Simulation summary

Within r2SCAN+U, rubidium iron molybdate (P-3) is found to have an average Bader charge of Rb of 0.90 e, an average Bader charge of Fe of 2.06 e, an average Bader charge of Mo of 2.77 e and an average Bader charge of O of -1.06 e.